Computed values

| compound | case | theory | remark | result |
|---|---|---|---|---|
| vacuum-separated HfO2 (001) slab containing 3 cation planes and constructed from the non-centrosymmetric orthorhombic structure (space group Pca2_1) | polar c axis, OH⁻ groups added to the positive face and H⁺ ions to the negative face, 1 of each per 26 Å² surface cell | HSE06 on r2SCAN+rVV10 geometries | not checked against measurements | E_surf (mean of both faces, relative to the crystal and free H2O at 0 K) 1.26 J m-2; energy with respect to the bulk monoclinic (P21/c) phase and isolated H2O at 0 K 759.7 meV per cation; ΔE_bulk of the parent phase relative to the m-phase (P21/c) 72.4 meV per cation; formation energy per pair of surface charges from the clean film and H2O (negative when energetically favoured) -3.299 eV |
| freestanding (-111)-oriented monoclinic ZrO2 (P21/c) thin film with a thickness of 3 cation layers | double-sided H2O adsorption, 4 per side per 44 Å² cell | r2SCAN on r2SCAN+rVV10 geometries | the same calculation in r2SCAN+rVV10 missed its lab check | E_surf (mean of both faces, relative to the crystal and free H2O at 0 K) -0.41 J m-2; ΔE per adsorbed H2O with respect to the clean film (negative when adsorption is favored) -1.076 eV |